Simulation summary

CoCu6Al (space group P4/mmm), neutral Co vacancy, 32-atom cell by r2SCAN meta-GGA -> avg. 1NN radial relaxation around the defect (+ outward, − inward) -0.024 angstrom, largest displacement magnitude among host-lattice atoms 0.036 angstrom
Ge6SSeTe4 (space group #1), neutral Va_Te (site 1 of 4), 24-atom cell by r2SCAN meta-GGA -> avg. 1NN radial relaxation around the defect (+ outward, − inward) -0.235 angstrom, largest displacement magnitude among host-lattice atoms 1.218 angstrom